monoclinic In2GaP2As in Cm, no. 8, (010) slab, film 8.2 angstroms in thickness by PBEsol -> computed E_g 1.2 eV
monoclinic SrTcO3 in C2/m, no. 12, In_Tc defect, 1 of 6 replaced by HSE06 -> a 12.92 Å, unit-cell parameter b 5.823 Å, c lattice constant 4.281 Å, average of the 5 shortest interatomic distances from the doping site 2.255 Å, ΔV/V (per-atom volumes) 4.608 %
orthorhombic SrCu3O4 in Cmmm, no. 65, neutral Sr_Cu defect (site 2 of 2), 32-atom supercell, elemental reference states by MACE-MPA-0 (machine-learned potential) -> formation energy -3.6 eV
filled skutterudite BaPt4Ge12 by HSE12 -> electronic density of states near the Fermi level (within about 0.4 eV) 0.406 states/eV per atom
Ti3SnC in P4/mbm, (100) surface, 11.8 Å film by PET-MAD-S 1.6 (machine-learned potential) (remark: doubtful) -> γ_surf 2.3 J m-2
tetragonal magnesium indium selenide (MgIn2Se4) in I-4, no. 82, Te_Se defect, 1 of 20 replaced by PBEsol -> computed largest gap near E_F 1.182 eV, computed occupied-unoccupied gap 1.182 eV
trigonal WMoAs2Br2 in P3m1, no. 156 by rev-vdW-DF2 -> computed largest gap near E_F 0.503 eV, computed occupied-unoccupied gap 0.503 eV
orthorhombic AgCu3 in Imma, no. 74 by mBEEF -> electronic density of states near the Fermi level (within about 0.2 eV) 0.273 states/eV per atom
trigonal In2GaSe2S in P3m1, no. 156 by rVV10 -> computed occupied-unoccupied gap 0.053 eV
orthorhombic CdHg3ZnTe5 in Imm2, no. 44, (100) slab, film 6.8 angstroms in thickness by vdW-DF-cx -> computed E_g 1.2 eV
tetragonal Ti4O5 in I4/m, no. 87 by r²SCAN+D3(BJ) -> electronic density of states near the Fermi level (within about 0.4 eV) 0.483 states/eV per atom
orthorhombic Pt4Pd3 in Immm, no. 71, (010) slab, film 9.8 angstroms in thickness by r²SCAN+SOC -> electronic density of states near the Fermi level (within about 0.2 eV) 1.608 states/eV per atom
monoclinic PdNi2Sn4 in C2/m, no. 12, (110) slab, film 11.6 angstroms in thickness by MACE-MPA-0 (machine-learned potential) -> γ_surf 0.9 J m-2
cubic manganese aluminum (MnAl) in Pm-3m, no. 221, Ag_Al defect, 1 of 16 replaced by BEEF-vdW (remark: doubtful: it includes the strain energy of another functional's geometry) -> substitution energy 1.6 eV
tetragonal Ta3W2 in I4/mmm, no. 139 by TM -> electronic density of states near the Fermi level (within about 0.4 eV) 0.927 states/eV per atom
V2Te in P4/nmm, P substituting for Te, 1 in 8 by LDA (remark: doubtful: it includes the strain energy of another functional's geometry) -> substitution energy -0.7 eV